## TlB2F7 (Pa-3)
r2SCAN0 results
total magnetic moment per atom: 0.00 μB per atom

## HfSiO4 (I4_1/amd)
DD-r2SCANH with spin-orbit coupling results
DD-r2SCANH minimum direct gap minus fundamental gap: 0.40 eV

## rubidium manganese iron selenide RbMnFeSe3 (Ama2)
r2SCAN+rVV10 results
formation energy: -0.88 eV per atom

## CuSiO2F2 (P2_1/m)
r2SCAN+rVV10 results
bulk modulus: 38 GPa

## KCuFeSe2 (Cccm)
r2SCAN meta-GGA results
formation energy: -0.73 eV per atom

## TaFe4Al8 intermetallic (I4/mmm)
r2SCAN meta-GGA results
total magnetic moment per atom: 0.52 μB per atom

## thallium silver gold sulfide Tl2AgAuS2 (C2/c)
r2SCAN meta-GGA results
formation energy: -0.30 eV per atom

## IrO2H (Pmn2_1)
HSE06 hybrid DFT results
computed band gap: 3.11 eV

## scandium cobalt carbide Sc3CoC4 (Immm)
r2SCAN meta-GGA results
calculated density: 4.55 g cm⁻³
decomposition energy (negative if stable): -50 meV/atom
cohesive energy E_c: 6.44 eV per atom

## Mn4O3Se (P-4m2)
r2SCAN+rVV10 results
calculated density: 4.90 g cm⁻³
cohesive energy E_c: 4.77 eV per atom

## lithium titanium oxide Li2TiO3 (Cmc2_1)
r2SCAN+U results
total magnetic moment per atom: 0.00 μB per atom

## silver scandium selenide AgScSe2 (R3m)
DFT (PBE) results
total magnetic moment per atom: 0.00 μB per atom

## yttrium copper arsenide YCu2As2 (Pnma)
r2SCAN meta-GGA results
formation energy: -0.69 eV per atom

## thallium iron sulfide TlFeS2 (I-42d)
r2SCAN meta-GGA results
maximum local magnetic moment: 3.34 μ_B
saturation magnetic polarisation J_s: 0.00 T
E(lowest non-FM order) − E(FM): -554.1 meV per magnetic atom
expt.: TlFeS2 (C2/m): ordered moment = 1.85 μB (for Fe, moment perpendicular to chain)

## MnLaGeF (P4/nmm)
r2SCAN+rVV10 results
volume per atom: 18.5 Å³ per atom

## manganese thorium iodide MnThI6 (C2)
r2SCAN+U+rVV10 results
calculated density: 5.25 g cm⁻³
decomposition energy (negative if stable): 19 meV/atom

## MnFeO4H2 (P2_1)
r2SCAN meta-GGA results
volume per atom: 8.3 Å³ per atom

## manganese zinc phosphide Mn3ZnP2 (P-4m2)
r2SCAN meta-GGA results
calculated density: 5.34 g cm⁻³
cohesive energy E_c: 3.33 eV per atom
Fermi-level density of states: 0.371 per eV per atom

## Ba4Co2Sc2O11 (Cm)
r2SCAN+U results
volume per atom: 15.1 Å³ per atom

## Sc2Pd3Sn3 intermetallic (P6_3/mcm)
r2SCAN meta-GGA results
formation energy: -0.68 eV per atom

## Ag2CuSO4 (I4/mmm)
r2SCAN+D4 results
total magnetic moment per atom: 0.00 μB per atom

## Ce2MgOs (P4/mmm)
r2SCAN meta-GGA results
total magnetic moment per atom: 0.24 μB per atom

## lithium cobalt oxide Li4CoO4 (Cmcm)
HSE06 hybrid DFT results
computed band gap: 3.21 eV

## yttrium molybdenum oxide Y2Mo2O7 (I4_1/a)
r2SCAN+U results
maximum local magnetic moment: 1.15 μ_B
saturation magnetic polarisation J_s: 0.34 T